hydrogen-covered (000-1) face of 4H-SiC with bilayer-high surface steps, reaction Al(CH3)3(g) + H* → Al(CH3)2* + CH4(g) (exchange with a surface group; the two bonds swap partners) at a surface Si atom at a step's edge, A = 2.62 nm² per surface cell / ωB97M-V//r2SCAN+rVV10 with a CCSD(T) cluster correction (remark: not checked against measurements) / activation barrier from the adsorbed state 2.06 eV / transition state energy with respect to the isolated reactants 1.30 eV / barrier for the back reaction of the adsorbed products 1.69 eV / overall reaction barrier, maximum energy rise from any state to a subsequent state, including product desorption 2.06 eV
bare r-TiO2(110) (r = rutile), etch step F2(g) → F (on 1 O) + F (on 1 Ti) (F2 breaking its F-F bond), surface area of 1.15 nm² per cell / RPBE//r2SCAN+rVV10 (remark: not checked against measurements; a barrierless path may exist; sensitive to the slab's thickness) / intrinsic activation energy (relative to the adsorbed reactant) 0.10 eV / TS energy relative to separated reactants 0.24 eV / E_b,rev 2.19 eV / overall energy barrier (largest energy rise from any state to any later state) 0.24 eV
(0001) face of beta-Si3N4 carrying 6.0 NH2 and 6.0 NH groups per square nanometer, etch step (*N)HfF3 + H2O(g) → *NH + HfF3(OH)(g) (H2O breaking the last Hf-N back bond; once the site has reacted with 2 HF; Hf in place of the reacting Si atom; the site also has a dative bond to *NH2), simulation cell of 1.50 nm² / r2SCAN+rVV10 (remark: this method missed its lab check on barriers) / energy barrier from the adsorbed reactants to the transition state 0.64 eV / barrier height relative to the separated reactants 0.06 eV / transition-state energy relative to the adsorbed products 1.01 eV / effective barrier (largest energy rise from an earlier to a later state along the pathway, including desorption) 1.98 eV
Ga2O3 in non-crystalline form, reaction Ga-O + H2O → Ga-OH + H-O of one molecule with one Ga-O bond, site selected for a low-lying product state, Ga–O distance 1.79 Å, first shell of 4 O for the attacked Ga and 2 Ga for the leaving O, Ga–O–Ga = 103° / r2SCAN on r2SCAN+rVV10 geometries (remark: barely checked against measurements; a learned potential made the glass; other bonds change too; probably about 0.2 eV too low, to judge by coupled cluster on molecules; the search is unsure in glasses with a metal; includes the molecule's move from another atom, where it may react more easily; the attacked bond doesn't fully break) / E_a (from the molecule's lowest state next to the bond) 0.62 eV
TiN(111), with a full layer of NH in the places of the next N, reaction N-H* + InMe3 → N-InMe2* + CH4 (first ligand exchange), A = 0.93 nm² per surface cell / r2SCAN+rVV10 (remark: this method missed its lab check on barriers) / activation barrier from the adsorbed state 0.81 eV / transition state energy with respect to the isolated reactants 0.07 eV / barrier for the back reaction of the adsorbed products 1.65 eV / overall reaction barrier, maximum energy rise from any state to a subsequent state, including product desorption 0.81 eV
otherwise H-covered Ge(110), reaction SiH3Cl(g) → SiH3* + Cl* (dissociative adsorption) at two bonded surface atoms (bare Ge and bare Ge), 1.36 nm² cell / HSE06-D3(BJ)//r2SCAN+rVV10 with a CCSD(T) cluster correction (remark: r2SCAN+rVV10 missed its lab check on barriers) / activation barrier from the adsorbed state 0.59 eV / transition state energy with respect to the isolated reactants 0.17 eV / energy barrier of the reverse step 1.86 eV / overall activation energy, largest rise from any state to a later one 0.59 eV
amorphous ZrO2, reaction Zr-O + NH3 → Zr-NH2 + H-O of one molecule with one Zr-O bond, at one 2.02 Å bond picked for a low transition state, with the attacked Zr bonded to 6 O, and the leaving O to 3 Zr at angles of 130° and 132° to the bond / r2SCAN+rVV10 (remark: barely checked against measurements; a learned potential made the glass; other bonds change too; probably about 0.2 eV too low, to judge by coupled cluster on molecules; the search is unsure in glasses with a metal; includes the molecule's move from another atom, where it may react more easily; the attacked bond doesn't fully break) / E_a (from the molecule's lowest state next to the bond) 0.76 eV
adsorbate-free Si(001)-2×1 with one Sb atom on the nearest crystallographically similar top site not bonded to the site, reaction GeH4(g) → GeH3* + H* (dissociative adsorption) at the two atoms of one dimer (bare Si and bare Si), A = 2.36 nm² per surface cell / RPBE//r2SCAN+rVV10 (remark: r2SCAN+rVV10 missed its lab check on barriers) / activation barrier from the adsorbed state 0.35 eV / transition state energy with respect to the isolated reactants 0.36 eV / energy barrier of the reverse step 2.21 eV
Sc-substituted GaN(0001) (one Sc at the closest equivalent top-layer position with no bond to the reaction site, surface otherwise H-covered), reaction NH2* + H* → NH3(g) (recombinative desorption) at two neighbouring top atoms (Ga-NH2 and Ga-H), 0.75 ML H coverage, 1.05 nm² surface cell / RPBE//r2SCAN+rVV10 (remark: r2SCAN+rVV10 missed its lab check on barriers; the surface rearranged as it relaxed) / activation energy E_a 2.06 eV / barrier for the back reaction of the adsorbed products 0.34 eV / overall reaction barrier, maximum energy rise from any state to a subsequent state, including product desorption 2.11 eV
SiO2(101) (α-cristobalite) with a surface hydroxyl density of 4.9 nm⁻² in the form of single silanols, etch step (*O)2SiF2 + CF2(g) → (*O)SiF2-CF2-*O (CF2 inserting into the Si-O back bond; once the site has reacted with 1 HF), surface area of 1.63 nm² per cell / ωB97M-V//r2SCAN+rVV10 with a CCSD(T) cluster correction (remark: r2SCAN+rVV10 missed its lab check on barriers) / intrinsic activation energy (relative to the adsorbed reactant) 0.91 eV / TS energy relative to separated reactants 0.57 eV / E_b,rev 1.27 eV
a-SiCN:H with 39 at.% H (modeled as Si36N22C28H54), reaction Si-N + HBr → Si-Br + H-N of one molecule with one Si-N bond, Si–N scission at a site chosen as representative, 1.76 Å bond, target Si bound to 1 H, 1 N and 2 C, leaving-group N shared by 3 Si with its other bonds at 106° and 117° to the cleaved one / r2SCAN on r2SCAN+rVV10 geometries (remark: barely checked against measurements; the glass is a bond-switching model; probably about 0.2 eV too low, to judge by coupled cluster on molecules; the highest of 2 saddles; next to no barrier is left with zero-point energy) / E_a (from the molecule's lowest state next to the bond) 0.01 eV
otherwise H-terminated Ge(001)-(2×1), reaction SiH4(g) → SiH3* + H* (dissociative adsorption; SiH3 goes to the Ge atom and H to the Sn atom) at the two atoms of one dimer (bare Ge and bare Sn), A = 2.56 nm² per surface cell / RPBE//r2SCAN+rVV10 (remark: r2SCAN+rVV10 missed its lab check on barriers) / activation barrier from the adsorbed state 1.64 eV / transition state energy with respect to the isolated reactants 1.71 eV / energy barrier of the reverse step 2.31 eV / overall activation energy, largest rise from any state to a later one 1.71 eV